cubic yttria, Co dopant on an Y site, charge -2, spin 1, on the Y site with 6 O at a mean 2.28 Å, about C1 symmetry, nucleus: Co with 3 O at 2.01 to 2.09 Å, part of the defect and with the most spin by DD-PBE0 on HSE06 geometries (remark: not checked against measurements) -> e²Qq/h (⁵⁹Co) 53.1 MHz
4H-silicon carbide, B dopant on a Si site adjacent to a Be dopant on a Si site, 4H polytype, charge 0, spin 1/2, on the hexagonal site of Si and the hexagonal site of Si, about C1 symmetry, nucleus: Si with 4 C at 1.87 to 1.90 Å, 1.87 Å from the atom with the most spin by HSE06 (remark: the cell is far too small for this state) -> Voronoi spin population of the atom 0.001 electrons, spin-up minus spin-down s occupation in the atom's PAW sphere -0.001 electrons, atomic p spin population ρ_p (PAW sphere) -0.001 electrons, d-projected spin magnetization within the atom's PAW sphere 0.004 electrons